DFT results

formula, space group, system, functional, result
Y6InSnC2, #225, at the lattice parameters of Y6SnGeC2, r2SCAN+SOC, DOS near E_F (about ±0.2 eV) 0.287 states/eV per atom
Zr2N, #141, "+4.5% biaxial strain in (001), no Poisson relaxation", HSEsol, DOS near E_F (about ±0.2 eV) 0.354 states/eV per atom; strain-induced change in total energy 84.14 meV per atom; average of the two in-plane principal stresses (tension taken as positive) 16.65 GPa
Ti6Ga2C, #225, -, r²SCAN, DOS near E_F (about ±0.2 eV) 1.016 states/eV per atom; spin polarisation near the Fermi level -22.82 %; maximum atom-resolved spin moment 0.366 μ_B
copper(II) sulfide, #216, -, r²SCAN, DOS near E_F (about ±0.2 eV) 0.803 states/eV per atom; average electron speed at the Fermi level 5.025 10⁵ m/s
ZrV2CN2, #44, -, r2SCAN+rVV10, DOS near E_F (about ±0.2 eV) 0.564 states/eV per atom
W3MoC2Si2, #156, -, MS0, DOS near E_F (about ±0.2 eV) 0.525 states/eV per atom
FeNi3Al4, #123, -, SOGGA, DOS near E_F (about ±0.2 eV) 0.596 states/eV per atom
Ti3Mo2, #166, "+2% biaxial strain in (0001), no Poisson relaxation", HISS, DOS near E_F (about ±0.2 eV) 0.579 states/eV per atom; strain-induced change in total energy 17.22 meV per atom; average of the two in-plane principal stresses (tension taken as positive) 7.992 GPa
MgCdInBi, #47, "ε_[001] = -1.6%, uniaxial", mBEEF, DOS near E_F (about ±0.2 eV) 0.385 states/eV per atom; average electron speed at the Fermi level 9.810 10⁵ m/s
Au2AgZn, #166, -, HSE, DOS near E_F (about ±0.2 eV) 0.211 states/eV per atom; average electron speed at the Fermi level 13.93 10⁵ m/s
YAg2Zn2, #139, -2.4% equibiaxial strain in (110), WC, DOS near E_F (about ±0.2 eV) 0.533 states/eV per atom; strain-induced change in total energy 12.88 meV per atom; average of the two in-plane principal stresses (tension taken as positive) -4.686 GPa
Ca4ZnAl, #123, -, r²SCAN, DOS near E_F (about ±0.2 eV) 0.737 states/eV per atom; Drude plasma energy ħω_p averaged over directions 4.133 eV; ab-plane unscreened plasma frequency 4.131 eV; ω_p ∥ c 4.138 eV; orientation-averaged ρλ product 16.22 10⁻¹⁶ Ω m²; resistivity–mean free path product in the basal plane 16.52 10⁻¹⁶ Ω m²